Crystal  Space group  Theory  Maximum ρλ over the transport axes [×10⁻¹⁶ Ω m²]
NiRuZnGe  Pmmm, no. 47  r²SCAN  18.0
Sr2Ag12Ga5  R-3m  r²SCAN  22.6
Ca2NiPd4As3  P-4m2, no. 115  r²SCAN  31.7
Sr4RhAg2  C2/m, no. 12  r²SCAN  33.2